First-principles data

gas-phase dissociative ionization e⁻ + B(CH2tBu)Cl2 → BCl2⁺ + CH2tBu + 2 e⁻ by B2GP-PLYP-D3(BJ)//ωB97X-D3(BJ) (remark: not checked against measurements) → thermochemical reaction threshold ΔE(0 K) 11.63 eV
formation of rearranged NiCl(AsH3)⁻ and neutral Cl by DEA to NiCl2(AsH3) in the gas phase by PBE0-D3(BJ)//ωB97X-D3(BJ) (remark: not checked against measurements) → thermochemical reaction threshold ΔE(0 K) 1.40 eV